Calculated properties

crystal, symmetry, system, method, remark, result
HgCd2S3, Cmc21, Li on Cd's site, r²SCAN+rVV10 with HSE06 band edges, -, (1+/1-) thermodynamic transition level above the valence band edge 0.20 eV; (1+/1-) thermodynamic transition level below the conduction band edge 1.41 eV
Bi7Ta3O18, P1, "point defect Co_Ta, at (0.19, 0.84, 0.19), Wyckoff 1a", r²SCAN with HSE06 band edges, further charges may be stable, (0/1-) thermodynamic transition level above the valence band edge 0.12 eV; (0/1-) thermodynamic transition level below the conduction band edge 3.55 eV; (1-/2-) thermodynamic transition level above the valence band edge 0.91 eV; (1-/2-) thermodynamic transition level below the conduction band edge 2.75 eV; (2-/3-) thermodynamic transition level above the valence band edge 1.94 eV; (2-/3-) thermodynamic transition level below the conduction band edge 1.73 eV